Simulation summary

LaB2C2 (P4/mbm) was studied in r2SCAN, where its ΔHf equals -0.57 eV/atom. Ti4IrRh3Sb4 (P-43m) was studied in LDA (remark: doubtful: it includes the strain energy of another functional's geometry), where its ΔHf equals -0.78 eV/atom. Within SevenNet-0 (machine-learned potential), BaAuSn (P-6m2) is found to have a ΔHf of -0.77 eV/atom. Within mBEEF, Ag2Cd2In2TeSe5 (P1) (remark: doubtful: it includes the strain energy of another functional's geometry) is found to have a ΔHf of -0.51 eV/atom. Within r²SCAN+rVV10, Mo2MnS2Se4 (P3m1) (remark: not the ground state) is found to have a ΔHf of -0.71 eV/atom. Within PET-OMat-S (machine-learned potential), Hf2ZrTa3Fe6 (Cmmm, #65) is found to have a ΔHf of -0.23 eV/atom. Al4GeO8 (C2/m, #12) was studied in r2SCAN, where its ΔHf equals -2.96 eV/atom. Within HSE06, CaRhCoP2 (I-4m2) is found to have a ΔHf of -0.95 eV/atom. Zr2SnS6 (C2/m, #12) was studied in LDA, where its ΔHf equals -1.25 eV/atom. Within RPA@r²SCAN, GaB2P2Sb (P3m1, #156) is found to have a ΔHf of -0.06 eV/atom. Within SG4, ordered SrZn0.5Cd1.5GaSi (C2, #5) is found to have a ΔHf of -0.33 eV/atom. Rb2K2Ag2AsP (Pm) was studied in PBEsol+D3, where its ΔHf equals -0.32 eV/atom. Within PBEsol, ordered BeSiP1.5Sb0.5 (C2, #5) is found to have a ΔHf of -0.22 eV/atom. ordered Rb0.5K0.5BrF (Cmcm, #63) was studied in SevenNet-0 (machine-learned potential), where its ΔHf equals -1.87 eV/atom. Within PBEsol, Zr2CrMn2Fe (C2/m, #12) (remark: doubtful) is found to have a ΔHf of -0.21 eV/atom. Within r²SCAN+D3(BJ), ordered Mg0.2Zn0.8Se0.2Te0.8 (Imm2, #44) is found to have a ΔHf of -0.66 eV/atom. Within SevenNet-0 (machine-learned potential), TaSe2F (Imma, #74) is found to have a ΔHf of -1.03 eV/atom. CuC2P3 (Cmcm, #63) was studied in HSE06+D3(BJ) (remark: doubtful: it relaxed to a cell whose proportions differ from the given one's by over 8%), where its ΔHf equals 0.95 eV/atom. Ga2SnSi3O11 (P1, #1) was studied in r²SCAN+D3(BJ), where its ΔHf equals -2.42 eV/atom. Y3AuNiCuAl3 (P-6) was studied in MS2 (remark: doubtful: it includes the strain energy of another functional's geometry), where its ΔHf equals -0.64 eV/atom. CdLa3O (Pm-3m, #221) was studied in PBEsol, where its ΔHf equals -1.36 eV/atom. Within r²SCAN+SOC, MoWS2Se2 (Cm) (remark: doubtful: it includes the strain energy of another functional's geometry) is found to have a ΔHf of -0.81 eV/atom. HfZr2C3 (P3m1, #156) was studied in WC, where its ΔHf equals -0.28 eV/atom. TaV3Ga2C2 (P3m1) was studied in HSE06, where its ΔHf equals -0.62 eV/atom.